PBEsol run on Sr3Si2P4 (#15), at the lattice parameters of Sr3Si2As4 finished: minimum optical phonon frequency ω_min at the Γ point (imaginary modes negative) = 55.01 cm⁻¹
r2SCAN+D3(BJ) run on YScGaN3 (#156) finished: minimum optical phonon frequency ω_min at the Γ point (imaginary modes negative) = 95.13 cm⁻¹, mean high-frequency relative permittivity = 8.470, zero-frequency electronic refractive index (directional average) = 2.910
PBEsol run on zinc-blende HgSe, (111) biaxial strain, ε_∥ = +2.4%, ε_⊥ = 0 finished: minimum optical phonon frequency ω_min at the Γ point (imaginary modes negative) = 109.3 cm⁻¹
SevenNet-0 (machine-learned potential) run on LiRuIn2 (#225), biaxially strained by +3% in the (110) plane finished: minimum optical phonon frequency ω_min at the Γ point (imaginary modes negative) = 54.46 cm⁻¹
LDA run on ZrTe2 (#164) finished: minimum optical phonon frequency ω_min at the Γ point (imaginary modes negative) = 103.9 cm⁻¹
rVV10 run on ZrPtS4 (#12), +0.8% strain applied along the [001] axis finished: minimum optical phonon frequency ω_min at the Γ point (imaginary modes negative) = -110.1 cm⁻¹
r2SCAN run on In2GaPSb2 (#119), -2% strain applied along the [001] axis finished: minimum optical phonon frequency ω_min at the Γ point (imaginary modes negative) = 48.19 cm⁻¹
PET-OMat-S (machine-learned potential) run on Tl2ZnCl4 (#4) finished: minimum optical phonon frequency ω_min at the Γ point (imaginary modes negative) = 18.39 cm⁻¹
rVV10 run on CrI3 (#148) finished: minimum optical phonon frequency ω_min at the Γ point (imaginary modes negative) = 52.90 cm⁻¹
GFN1-xTB (tight binding) run on Pb4SnSe5 (#139) finished: minimum optical phonon frequency ω_min at the Γ point (imaginary modes negative) = 19.43 cm⁻¹
vdW-DF-C09 run on MgZn2O3 (#119), biaxially strained by +1.2% in the (001) plane finished: minimum optical phonon frequency ω_min at the Γ point (imaginary modes negative) = 104.7 cm⁻¹
GFN1-xTB (tight binding) run on wurtzite GaN (#186) finished: minimum optical phonon frequency ω_min at the Γ point (imaginary modes negative) = 97.12 cm⁻¹